CN on CH-precovered Ir(111) (7.8 CH/nm²) (slab cell with a surface area of 1.03 nm²) was studied in rev-vdW-DF2, where its minimum bond length from adsorbed-species carbon to surface iridium equals 1.97 Å and its d(C–N) in the adsorbate equals 1.17 Å.